First-principles data

- monoclinic SnCd2GeAs4 in C2: PET-MAD-S 1.6 (machine-learned potential) mixing energy relative to CdSnAs2 and CdGeAs2 in the I-42d structure 3.751 meV per atom